Within r2SCAN, Ca at the bcc Mo Σ5 (310)[001] symmetric tilt GB (solute swapped for a Mo atom 2.1 Å from the plane of the boundary, one per 0.78 nm² of boundary area) (remark: this method missed its lab check) is found to have a dopant or impurity segregation energy, bulk Mo substitutional site as zero (negative if trapped) of -0.36 eV.
Within HSE06 ΔSCF on r²SCAN+rVV10 geometries, a Ta atom (in C8H24N4Ta; bonded to 4 N, and to 3 O of the surface) of the adsorbed product of the step Ta(NMe2)5 → Ta(NMe2)4* + NMe2* on clean (101) face of TiO2 in the anatase structure (0.86 nm⁻² coverage) (remark: its lab check passed, but had no case like this; its calibration, in a metal, may not carry over; the product may have lower forms; less sure for a transition metal in a compound) is found to have a binding energy Eb of the tantalum 4f7/2 level with respect to the vacuum level of the surface without adsorbates (calibrated to one measured line) of 31.61 eV.